Simulation summary

| compound | symmetry | method | average volume per atom [Å³ per atom] |
|---|---|---|---|
| TiNb2Re | Fm-3m | r2SCAN meta-GGA | 17 |